Calculations on tetragonal Cu3Ge in #139 with RPA@PBEsol (remark: doubtful: it includes the strain energy of another functional's geometry) yield a formation energy of 0.00 eV per atom. Calculations on ZrTa2Fe3 in P4/mmm with AM05 yield a volume of 14.3 Å³ per atom. Calculations on CdV2Se4 in C2/m with PET-OMat-S (machine-learned potential) (remark: without LO-TO splitting) yield a highest zone-center phonon frequency of 330 cm⁻¹. Calculations on orthorhombic Nb3Ru in #63 (+3% biaxial strain in the (001) plane) with GGA-PBEsol yield a volume of 16.8 Å³ per atom. Calculations on tetragonal NiRu6Al in #123 with MACE-MPA-0 (machine-learned potential) yield a formation energy of 0.00 eV per atom. Calculations on rhombohedral SrB2S4 in #148 (+3% biaxial strain in the (0001) plane) with HSE yield a calculated band gap of 4.03 eV. With r²SCAN, we obtain for Ca4Pt4AlCd in Pmmm a formation energy of -0.96 eV per atom. With M11-L, we obtain for triclinic Mg4TeSeS10 in #2 (at 3 GPa) a density of states within about 0.4 eV of the Fermi level of 0.227 states/eV per atom.